DFT results

* bare C54-TiSi2(001), surface Ti atom (bonded to 8 Si, and to C of the adsorbate; 0.1 Å below the adsorbate-free surface's top heavy atom; one of 2 alike) beside reacted CF2 (split into CF (on Si and Ti) and F (on Ti)), coverage 0.64 per nm²: r2SCAN+rVV10 (remark: the thin slab distorts; the surface is metastable, as it has a lower form; other products may be lower) d_min(Ti–Si) 2.49 Å, d_max(Ti–Si) 2.81 Å, distance from surface Ti to the bonded C atom of the adsorbate 2.45 Å